Ge-doped t-Hf$_{0.5}$Zr$_{0.5}$O$_2$ (P42/nmc) with 3.12% cation substitution and 1.56% of O sites vacant, the vacancies left uncompensated, stress-free, one quasi-random Zr16Hf15GeO63 cell
functional: r²SCAN+rVV10
remark: the tetragonal cell is distorted, and is tetragonal only on average
volume per cation site: 33.41 Å³

CH3I adsorbed on Co/Si-terminated CoSi(100)
functional: r²SCAN+rVV10//rev-vdW-DF2
remark: the same calculation in rev-vdW-DF2 missed its lab check on binding energies; the slab's lower magnetic state isn't used
Gibbs free energy change on adsorption (harmonic) at 200 °C and 10 Pa: -0.01 eV
Gibbs free energy change on adsorption (harmonic) at 300 °C and 10 Pa: 0.22 eV
Gibbs free energy change on adsorption (harmonic) at 400 °C and 10 Pa: 0.44 eV